{"formula": "Rb8K4As3P", "sg": "Imm2", "xc": "HSE06", "V/N [Å3/atom]": 40.5}
{"formula": "Co4Ni8Y", "sg": "C2/m", "case": "Co(Ni)^{0} center (10-fold site), 26 atoms per supercell", "xc": "r2SCAN", "electronic density of states near the Fermi level (within about 0.4 eV) [states/eV per atom]": 0.956, "spin polarization near the Fermi level [%]": -66.77, "total magnetic moment per cell [μB]": 23.54, "maximum site-projected spin moment [μB]": 1.746}
{"formula": "ZnSiP2", "sg": "Fdd2", "xc": "PBEsol", "V/N [Å3/atom]": 18.7}
{"formula": "Hf3TiS3Se5", "sg": "Pm", "xc": "HSE06+D3(BJ)", "calculated band gap [eV]": 0.90}